{"formula": "KBr (001) covered by Pd (001)", "xc": "r2SCAN+rVV10 with HSE06 band edges", "electron barrier [eV]": 2.20}
{"formula": "hexagonal NbN (101̄0) contact to MgSe (100)", "xc": "r2SCAN+rVV10 with HSE06 band edges", "remark": "this method failed a lab check: a barrier's change between two metals on one substrate", "electron barrier [eV]": 2.40, "hole barrier [eV]": 0.136}
{"formula": "Ag (111) contact to Na₃P (101̄0), fit 2", "xc": "r2SCAN+rVV10 with HSE06 band edges", "remark": "this method failed a lab check: a barrier's change between two metals on one substrate", "electron barrier [eV]": 0.265, "hole barrier [eV]": 0.892}
{"formula": "YSi on top of AlP (001)", "xc": "r2SCAN with HSE06 band edges", "remark": "this method failed a lab check: a barrier's change between two contacts on one III–V crystal; this method failed a lab check: a barrier's change between two nitrides or other such compounds on Si or Ge", "electron barrier [eV]": 0.287, "hole barrier [eV]": 1.97}
{"formula": "In (001)/single-layer WSe₂", "xc": "r2SCAN+rVV10 with HSE06 band edges", "remark": "this method failed a lab check: a barrier's change between two contacts, against spectra", "electron barrier [eV]": 0.665, "hole barrier [eV]": 1.08}
{"formula": "NbP (101) contact to BeO (112̄0)", "xc": "r2SCAN+rVV10 with HSE06 band edges", "remark": "this method failed a lab check: a barrier's change between two metals on one substrate", "electron barrier [eV]": 5.04, "hole barrier [eV]": 4.56}
{"formula": "TiSi₂ (111) [Fddd] contact to Sr₂TiO₄ (001)", "xc": "r2SCAN+rVV10 with HSE06 band edges", "remark": "this method failed a lab check: a barrier's change between two metals on one substrate", "electron barrier [eV]": 0.244, "hole barrier [eV]": 3.29}
{"formula": "P63/mmc C(0001) on I4/mmm Ba4Sb2O(001)", "xc": "r2SCAN+rVV10 with HSE06 band edges", "remark": "this method failed a lab check: a barrier's change between two metals on one substrate", "electron barrier [eV]": 1.15, "hole barrier [eV]": -0.195}
{"formula": "Pnma IrSi(010) on P-3m1 CaCd2P2(10-11)", "xc": "r2SCAN+rVV10 with HSE06 band edges", "remark": "this method failed a lab check: a barrier's change between two metals on one substrate", "electron barrier [eV]": 0.648, "hole barrier [eV]": 0.970}
{"formula": "CoSi (100) contact to Bi₁₂SiO₂₀ (100)", "xc": "r2SCAN+rVV10 with HSE06 band edges", "remark": "this method failed a lab check: a barrier's change between two metals on one substrate", "electron barrier [eV]": 0.899, "hole barrier [eV]": 2.47}
{"formula": "Al on top of AlGaAs₂ (001)", "xc": "r2SCAN with HSE06 band edges", "remark": "this method failed a lab check: a barrier's change between two contacts on one III–V crystal; this method failed a lab check: a barrier's change between two nitrides or other such compounds on Si or Ge", "electron barrier [eV]": 0.962, "hole barrier [eV]": 0.777}
{"formula": "ThO₂ (110) covered by Ru (0001)", "xc": "r2SCAN+rVV10 with HSE06 band edges", "electron barrier [eV]": 3.18}
{"formula": "Co₂Si (001) contact to K₂S₃ (010), fit 3", "xc": "r2SCAN+rVV10 with HSE06 band edges", "remark": "this method failed a lab check: a barrier's change between two metals on one substrate", "electron barrier [eV]": 0.804, "hole barrier [eV]": 1.56}
{"formula": "Fe on Ge(110)", "xc": "r2SCAN with HSE06 band edges", "electron barrier [eV]": 0.524, "hole barrier [eV]": 0.129, "experimental value": "Fe on Ge: Schottky barrier for electrons 0.42 eV"}
{"formula": "Ir (111) contact to ZnF₂ (101)", "xc": "r2SCAN+rVV10 with HSE06 band edges", "remark": "this method failed a lab check: a barrier's change between two metals on one substrate", "electron barrier [eV]": 2.40, "hole barrier [eV]": 3.75}
{"formula": "β-gallia-structured Al₂O₃ (100) covered by Al (001)", "xc": "r2SCAN+rVV10 with HSE06 band edges", "electron barrier [eV]": 3.22, "experimental value": "Al on Al2O3: Schottky barrier for electrons 1.92 eV (film, higher-barrier interface of thin Al-Al2O3-Al sandwich, corrected for Schottky lowering, internal photoemission)"}